Computed values

According to spin-polarised G0W0@HSE06, manganese(II) tungstate (MnWO4) (space group No. 13) (start: HSE06) has a HSE06+G0W0 offset of the lowest empty d level above the conduction band minimum of 0.00 eV.